DFT results

binary-encounter-Bethe (BEB) theory on Hartree-Fock orbitals with an ωB97M-V threshold predicts that gaseous CpH (name: cyclopentadiene) (remark: not checked against measurements) has an electron-impact total ionization cross section (TICS) at 70 eV of 11.2 Å², an electron-impact total ionization cross section (TICS) at 100 eV of 10.9 Å², an electron-impact total ionization cross section (TICS) at 200 eV of 8.62 Å², an electron-impact total ionization cross section (TICS) at 500 eV of 5.04 Å² and an electron-impact total ionization cross section (TICS) at 1000 eV of 3.05 Å².
binary-encounter-Bethe (BEB) theory on Hartree-Fock orbitals with an ωB97M-V threshold predicts that gaseous InH2(NHtBu) (name: (tert-butylamido)dihydridoindium) (remark: not checked against measurements) has an electron-impact total ionization cross section (TICS) at 70 eV of 17.8 Å², an electron-impact total ionization cross section (TICS) at 100 eV of 17.4 Å², an electron-impact total ionization cross section (TICS) at 200 eV of 14.0 Å², an electron-impact total ionization cross section (TICS) at 500 eV of 8.34 Å² and an electron-impact total ionization cross section (TICS) at 1000 eV of 5.11 Å².
binary-encounter-Bethe (BEB) theory on Hartree-Fock orbitals with an ωB97M-V threshold predicts that gaseous 1,4-C6H4F2 (name: 1,4-difluorobenzene) (remark: not checked against measurements) has an electron-impact total ionization cross section (TICS) at 70 eV of 12.5 Å², an electron-impact total ionization cross section (TICS) at 100 eV of 12.6 Å², an electron-impact total ionization cross section (TICS) at 200 eV of 10.6 Å², an electron-impact total ionization cross section (TICS) at 500 eV of 6.55 Å² and an electron-impact total ionization cross section (TICS) at 1000 eV of 4.05 Å².
binary-encounter-Bethe (BEB) theory on Hartree-Fock orbitals with an ωB97M-V threshold predicts that gaseous SeF2 (name: selenium difluoride) (remark: not checked against measurements) has an electron-impact total ionization cross section (TICS) at 70 eV of 5.12 Å², an electron-impact total ionization cross section (TICS) at 100 eV of 5.26 Å², an electron-impact total ionization cross section (TICS) at 200 eV of 4.54 Å², an electron-impact total ionization cross section (TICS) at 500 eV of 2.87 Å² and an electron-impact total ionization cross section (TICS) at 1000 eV of 1.80 Å².
binary-encounter-Bethe (BEB) theory on Hartree-Fock orbitals with an ωB97M-V threshold predicts that gaseous SiH2I2 (name: diiodosilane) (remark: not checked against measurements) has an electron-impact total ionization cross section (TICS) at 70 eV of 13.8 Å², an electron-impact total ionization cross section (TICS) at 100 eV of 12.6 Å², an electron-impact total ionization cross section (TICS) at 200 eV of 9.14 Å², an electron-impact total ionization cross section (TICS) at 500 eV of 4.99 Å² and an electron-impact total ionization cross section (TICS) at 1000 eV of 2.93 Å².
binary-encounter-Bethe (BEB) theory on Hartree-Fock orbitals with an ωB97M-V threshold predicts that gaseous Htfac (name: trifluoroacetylacetone (enol)) (remark: not checked against measurements) has an electron-impact total ionization cross section (TICS) at 70 eV of 13.5 Å², an electron-impact total ionization cross section (TICS) at 100 eV of 14.2 Å², an electron-impact total ionization cross section (TICS) at 200 eV of 12.5 Å², an electron-impact total ionization cross section (TICS) at 500 eV of 7.96 Å² and an electron-impact total ionization cross section (TICS) at 1000 eV of 4.99 Å².
binary-encounter-Bethe (BEB) theory on Hartree-Fock orbitals with an ωB97M-V threshold gives gaseous ReOF2 (name: difluorooxorhenium) (remark: not checked against measurements; Hartree-Fock's electronic state may differ from DFT's) an electron-impact total ionization cross section (TICS) at 70 eV of 6.76 Å², an electron-impact total ionization cross section (TICS) at 100 eV of 7.12 Å², an electron-impact total ionization cross section (TICS) at 200 eV of 6.39 Å², an electron-impact total ionization cross section (TICS) at 500 eV of 4.16 Å² and an electron-impact total ionization cross section (TICS) at 1000 eV of 2.63 Å².
binary-encounter-Bethe (BEB) theory on Hartree-Fock orbitals with an ωB97M-V threshold gives gaseous PtHMe3 (name: hydridotrimethylplatinum) (remark: not checked against measurements; Hartree-Fock's electronic state may differ from DFT's) an electron-impact total ionization cross section (TICS) at 70 eV of 15.4 Å², an electron-impact total ionization cross section (TICS) at 100 eV of 15.0 Å², an electron-impact total ionization cross section (TICS) at 200 eV of 11.9 Å², an electron-impact total ionization cross section (TICS) at 500 eV of 7.05 Å² and an electron-impact total ionization cross section (TICS) at 1000 eV of 4.28 Å².
binary-encounter-Bethe (BEB) theory on Hartree-Fock orbitals with an ωB97M-V threshold predicts that gaseous AlBr3(py) (name: tribromo(pyridine)aluminium) (remark: not checked against measurements) has an electron-impact total ionization cross section (TICS) at 70 eV of 25.5 Å², an electron-impact total ionization cross section (TICS) at 100 eV of 24.3 Å², an electron-impact total ionization cross section (TICS) at 200 eV of 18.7 Å², an electron-impact total ionization cross section (TICS) at 500 eV of 10.7 Å² and an electron-impact total ionization cross section (TICS) at 1000 eV of 6.42 Å².
binary-encounter-Bethe (BEB) theory on Hartree-Fock orbitals with an ωB97M-V threshold predicts that gaseous TaFCl (name: chlorofluorotantalum) (remark: not checked against measurements; Hartree-Fock's electronic state may differ from DFT's; a ground state's spin is unsure) has an electron-impact total ionization cross section (TICS) at 70 eV of 8.82 Å², an electron-impact total ionization cross section (TICS) at 100 eV of 8.59 Å², an electron-impact total ionization cross section (TICS) at 200 eV of 6.91 Å², an electron-impact total ionization cross section (TICS) at 500 eV of 4.13 Å² and an electron-impact total ionization cross section (TICS) at 1000 eV of 2.53 Å².
binary-encounter-Bethe (BEB) theory on Hartree-Fock orbitals with an ωB97M-V threshold predicts that gaseous C3F3 (name: trifluoropropargyl radical) (remark: not checked against measurements) has an electron-impact total ionization cross section (TICS) at 70 eV of 6.92 Å², an electron-impact total ionization cross section (TICS) at 100 eV of 7.31 Å², an electron-impact total ionization cross section (TICS) at 200 eV of 6.55 Å², an electron-impact total ionization cross section (TICS) at 500 eV of 4.25 Å² and an electron-impact total ionization cross section (TICS) at 1000 eV of 2.69 Å².
binary-encounter-Bethe (BEB) theory on Hartree-Fock orbitals with an ωB97M-V threshold gives gaseous SnH2Cl (name: chlorodihydridotin) (remark: not checked against measurements) an electron-impact total ionization cross section (TICS) at 70 eV of 8.07 Å², an electron-impact total ionization cross section (TICS) at 100 eV of 7.48 Å², an electron-impact total ionization cross section (TICS) at 200 eV of 5.52 Å², an electron-impact total ionization cross section (TICS) at 500 eV of 3.06 Å² and an electron-impact total ionization cross section (TICS) at 1000 eV of 1.81 Å².
binary-encounter-Bethe (BEB) theory on Hartree-Fock orbitals with an ωB97M-V threshold predicts that gaseous IrOBr (name: bromooxoiridium) (remark: not checked against measurements; Hartree-Fock's electronic state may differ from DFT's) has an electron-impact total ionization cross section (TICS) at 70 eV of 9.74 Å², an electron-impact total ionization cross section (TICS) at 100 eV of 9.60 Å², an electron-impact total ionization cross section (TICS) at 200 eV of 7.81 Å², an electron-impact total ionization cross section (TICS) at 500 eV of 4.70 Å² and an electron-impact total ionization cross section (TICS) at 1000 eV of 2.87 Å².
binary-encounter-Bethe (BEB) theory on Hartree-Fock orbitals with an ωB97M-V threshold gives gaseous NbBr2 (name: niobium dibromide) (remark: not checked against measurements; Hartree-Fock's electronic state may differ from DFT's) an electron-impact total ionization cross section (TICS) at 70 eV of 12.7 Å², an electron-impact total ionization cross section (TICS) at 100 eV of 11.9 Å², an electron-impact total ionization cross section (TICS) at 200 eV of 9.02 Å², an electron-impact total ionization cross section (TICS) at 500 eV of 5.12 Å² and an electron-impact total ionization cross section (TICS) at 1000 eV of 3.06 Å².
binary-encounter-Bethe (BEB) theory on Hartree-Fock orbitals with an ωB97M-V threshold predicts that gaseous Pt(CO)3(NH3) (name: amminetricarbonylplatinum) (remark: not checked against measurements; Hartree-Fock's electronic state may differ from DFT's) has an electron-impact total ionization cross section (TICS) at 70 eV of 16.9 Å², an electron-impact total ionization cross section (TICS) at 100 eV of 17.0 Å², an electron-impact total ionization cross section (TICS) at 200 eV of 14.3 Å², an electron-impact total ionization cross section (TICS) at 500 eV of 8.79 Å² and an electron-impact total ionization cross section (TICS) at 1000 eV of 5.44 Å².
binary-encounter-Bethe (BEB) theory on Hartree-Fock orbitals with an ωB97M-V threshold gives gaseous Se(SiH3)2 (name: bis(silyl)selenium) (remark: not checked against measurements) an electron-impact total ionization cross section (TICS) at 70 eV of 12.7 Å², an electron-impact total ionization cross section (TICS) at 100 eV of 11.7 Å², an electron-impact total ionization cross section (TICS) at 200 eV of 8.59 Å², an electron-impact total ionization cross section (TICS) at 500 eV of 4.73 Å² and an electron-impact total ionization cross section (TICS) at 1000 eV of 2.79 Å².
binary-encounter-Bethe (BEB) theory on Hartree-Fock orbitals with an ωB97M-V threshold gives gaseous SOCl (name: chlorooxosulfur) (remark: not checked against measurements) an electron-impact total ionization cross section (TICS) at 70 eV of 7.03 Å², an electron-impact total ionization cross section (TICS) at 100 eV of 6.96 Å², an electron-impact total ionization cross section (TICS) at 200 eV of 5.62 Å², an electron-impact total ionization cross section (TICS) at 500 eV of 3.33 Å² and an electron-impact total ionization cross section (TICS) at 1000 eV of 2.03 Å².
binary-encounter-Bethe (BEB) theory on Hartree-Fock orbitals with an ωB97M-V threshold predicts that gaseous MoH(CO)3 (name: tricarbonylhydridomolybdenum) (remark: not checked against measurements; Hartree-Fock's electronic state may differ from DFT's) has an electron-impact total ionization cross section (TICS) at 70 eV of 13.0 Å², an electron-impact total ionization cross section (TICS) at 100 eV of 13.1 Å², an electron-impact total ionization cross section (TICS) at 200 eV of 10.9 Å², an electron-impact total ionization cross section (TICS) at 500 eV of 6.72 Å² and an electron-impact total ionization cross section (TICS) at 1000 eV of 4.16 Å².
binary-encounter-Bethe (BEB) theory on Hartree-Fock orbitals with an ωB97M-V threshold predicts that gaseous BeO (name: beryllium monoxide) (remark: not checked against measurements) has an electron-impact total ionization cross section (TICS) at 70 eV of 4.33 Å², an electron-impact total ionization cross section (TICS) at 100 eV of 4.19 Å², an electron-impact total ionization cross section (TICS) at 200 eV of 3.35 Å², an electron-impact total ionization cross section (TICS) at 500 eV of 1.99 Å² and an electron-impact total ionization cross section (TICS) at 1000 eV of 1.21 Å².
binary-encounter-Bethe (BEB) theory on Hartree-Fock orbitals with an ωB97M-V threshold predicts that gaseous GaMe(NH2)2 (name: diamido(methyl)gallium) (remark: not checked against measurements) has an electron-impact total ionization cross section (TICS) at 70 eV of 11.0 Å², an electron-impact total ionization cross section (TICS) at 100 eV of 10.8 Å², an electron-impact total ionization cross section (TICS) at 200 eV of 8.86 Å², an electron-impact total ionization cross section (TICS) at 500 eV of 5.45 Å² and an electron-impact total ionization cross section (TICS) at 1000 eV of 3.41 Å².
binary-encounter-Bethe (BEB) theory on Hartree-Fock orbitals with an ωB97M-V threshold gives gaseous CBr3 (name: tribromomethyl radical) (remark: not checked against measurements) an electron-impact total ionization cross section (TICS) at 70 eV of 13.2 Å², an electron-impact total ionization cross section (TICS) at 100 eV of 12.4 Å², an electron-impact total ionization cross section (TICS) at 200 eV of 9.40 Å², an electron-impact total ionization cross section (TICS) at 500 eV of 5.30 Å² and an electron-impact total ionization cross section (TICS) at 1000 eV of 3.16 Å².
binary-encounter-Bethe (BEB) theory on Hartree-Fock orbitals with an ωB97M-V threshold gives gaseous Al(SiMe3)Cl2 (name: dichloro(trimethylsilyl)aluminium) (remark: not checked against measurements) an electron-impact total ionization cross section (TICS) at 70 eV of 20.6 Å², an electron-impact total ionization cross section (TICS) at 100 eV of 19.7 Å², an electron-impact total ionization cross section (TICS) at 200 eV of 15.1 Å², an electron-impact total ionization cross section (TICS) at 500 eV of 8.62 Å² and an electron-impact total ionization cross section (TICS) at 1000 eV of 5.16 Å².
binary-encounter-Bethe (BEB) theory on Hartree-Fock orbitals with an ωB97M-V threshold gives gaseous AsH(vinyl) (name: hydrido(vinyl)arsenic) (remark: not checked against measurements) an electron-impact total ionization cross section (TICS) at 70 eV of 9.18 Å², an electron-impact total ionization cross section (TICS) at 100 eV of 8.65 Å², an electron-impact total ionization cross section (TICS) at 200 eV of 6.55 Å², an electron-impact total ionization cross section (TICS) at 500 eV of 3.70 Å² and an electron-impact total ionization cross section (TICS) at 1000 eV of 2.21 Å².
binary-encounter-Bethe (BEB) theory on Hartree-Fock orbitals with an ωB97M-V threshold predicts that gaseous CBr2I2 (name: dibromodiiodomethane) (remark: not checked against measurements) has an electron-impact total ionization cross section (TICS) at 70 eV of 19.3 Å², an electron-impact total ionization cross section (TICS) at 100 eV of 17.9 Å², an electron-impact total ionization cross section (TICS) at 200 eV of 13.2 Å², an electron-impact total ionization cross section (TICS) at 500 eV of 7.34 Å² and an electron-impact total ionization cross section (TICS) at 1000 eV of 4.35 Å².
binary-encounter-Bethe (BEB) theory on Hartree-Fock orbitals with an ωB97M-V threshold gives gaseous PhOMe (name: anisole) (remark: not checked against measurements) an electron-impact total ionization cross section (TICS) at 70 eV of 16.4 Å², an electron-impact total ionization cross section (TICS) at 100 eV of 16.1 Å², an electron-impact total ionization cross section (TICS) at 200 eV of 13.0 Å², an electron-impact total ionization cross section (TICS) at 500 eV of 7.70 Å² and an electron-impact total ionization cross section (TICS) at 1000 eV of 4.69 Å².
binary-encounter-Bethe (BEB) theory on Hartree-Fock orbitals with an ωB97M-V threshold predicts that gaseous YOF (name: fluorooxoyttrium) (remark: not checked against measurements; Hartree-Fock's electronic state may differ from DFT's) has an electron-impact total ionization cross section (TICS) at 70 eV of 7.97 Å², an electron-impact total ionization cross section (TICS) at 100 eV of 7.98 Å², an electron-impact total ionization cross section (TICS) at 200 eV of 6.69 Å², an electron-impact total ionization cross section (TICS) at 500 eV of 4.12 Å² and an electron-impact total ionization cross section (TICS) at 1000 eV of 2.55 Å².
binary-encounter-Bethe (BEB) theory on Hartree-Fock orbitals with an ωB97M-V threshold predicts that gaseous PO (name: phosphorus monoxide) (remark: not checked against measurements) has an electron-impact total ionization cross section (TICS) at 70 eV of 4.49 Å², an electron-impact total ionization cross section (TICS) at 100 eV of 4.40 Å², an electron-impact total ionization cross section (TICS) at 200 eV of 3.54 Å², an electron-impact total ionization cross section (TICS) at 500 eV of 2.10 Å² and an electron-impact total ionization cross section (TICS) at 1000 eV of 1.28 Å².
binary-encounter-Bethe (BEB) theory on Hartree-Fock orbitals with an ωB97M-V threshold predicts that gaseous ReBr3 (name: rhenium tribromide) (remark: not checked against measurements; Hartree-Fock's electronic state may differ from DFT's) has an electron-impact total ionization cross section (TICS) at 70 eV of 15.9 Å², an electron-impact total ionization cross section (TICS) at 100 eV of 15.0 Å², an electron-impact total ionization cross section (TICS) at 200 eV of 11.5 Å², an electron-impact total ionization cross section (TICS) at 500 eV of 6.56 Å² and an electron-impact total ionization cross section (TICS) at 1000 eV of 3.93 Å².
binary-encounter-Bethe (BEB) theory on Hartree-Fock orbitals with an ωB97M-V threshold gives gaseous FeF(CO)2 (name: dicarbonylfluoroiron) (remark: not checked against measurements; Hartree-Fock's electronic state may differ from DFT's; a ground state's spin is unsure) an electron-impact total ionization cross section (TICS) at 70 eV of 8.18 Å², an electron-impact total ionization cross section (TICS) at 100 eV of 8.68 Å², an electron-impact total ionization cross section (TICS) at 200 eV of 7.91 Å², an electron-impact total ionization cross section (TICS) at 500 eV of 5.25 Å² and an electron-impact total ionization cross section (TICS) at 1000 eV of 3.36 Å².
binary-encounter-Bethe (BEB) theory on Hartree-Fock orbitals with an ωB97M-V threshold predicts that gaseous Ga(O)Me (name: methyloxogallium) (remark: not checked against measurements) has an electron-impact total ionization cross section (TICS) at 70 eV of 7.71 Å², an electron-impact total ionization cross section (TICS) at 100 eV of 7.65 Å², an electron-impact total ionization cross section (TICS) at 200 eV of 6.37 Å², an electron-impact total ionization cross section (TICS) at 500 eV of 4.01 Å² and an electron-impact total ionization cross section (TICS) at 1000 eV of 2.53 Å².
binary-encounter-Bethe (BEB) theory on Hartree-Fock orbitals with an ωB97M-V threshold predicts that gaseous Zn(OSiMe3) (name: (trimethylsiloxo)zinc) (remark: not checked against measurements) has an electron-impact total ionization cross section (TICS) at 70 eV of 16.0 Å², an electron-impact total ionization cross section (TICS) at 100 eV of 15.7 Å², an electron-impact total ionization cross section (TICS) at 200 eV of 12.7 Å², an electron-impact total ionization cross section (TICS) at 500 eV of 7.74 Å² and an electron-impact total ionization cross section (TICS) at 1000 eV of 4.80 Å².
binary-encounter-Bethe (BEB) theory on Hartree-Fock orbitals with an ωB97M-V threshold predicts that gaseous AlH2(nBu) (name: butyldihydridoaluminium) (remark: not checked against measurements) has an electron-impact total ionization cross section (TICS) at 70 eV of 14.5 Å², an electron-impact total ionization cross section (TICS) at 100 eV of 13.9 Å², an electron-impact total ionization cross section (TICS) at 200 eV of 10.7 Å², an electron-impact total ionization cross section (TICS) at 500 eV of 6.15 Å² and an electron-impact total ionization cross section (TICS) at 1000 eV of 3.70 Å².